DFT results

Formula, Space group, Method, DOS within ~0.2 eV of E_F [states/eV per atom]
ZrTiSi2, P21/m, PBE+SOC, 0.306